Calculations on MoVO₂ (Pc, #7) with r2SCAN+U yield a volume of 13 Å^3/atom. Calculations on Sn₃GaPd₂ (I4̄2d, #122) with r2SCAN yield a volume of 21 Å^3/atom. With HSE06, we obtain for Pb₃LiSiSe₄Br₃ (P6₃, #173) a volume of 29 Å^3/atom. Calculations on MoW₂Ta (Fm3̄m, #225) with r2SCAN yield a volume of 16 Å^3/atom.